Within SevenNet-0 (machine-learned potential), Sr2Mn2ZnBi3 [I4mm] is found to have a lowest ω_opt(Γ) (< 0 if imaginary) of 29.54 cm⁻¹.